Computed values

Crystal; System; Theory; Remark; Transition level above valence band of Si0.75Ge0.25 (0/-1) [eV]; Transition level above valence band of Si0.75Ge0.25 (0/-2) [eV]; Transition level above valence band of Si0.75Ge0.25 (-1/-2) [eV]
Si dangling bond (backed by two Si and one O) with As in place of the Si near the interface of SiO2 on Si0.75Ge0.25(001) strained to Si; 0.8 Å into the Si0.75Ge0.25 from interface 2; HISS; "one site in one model; one charge is only metastable; the same calculation in HSE06 missed its lab check"; 2.33; 2.00; 1.67